According to hybrid DFT (HSE06), Li₃MnO₃ [P4₂/mnm, #136] has a calculated E_gap of 4.01 eV.